With DFT-HSE06, we obtain for PdTi7Ge4 in P-3m1, #164 a computed band gap of 0.00 eV.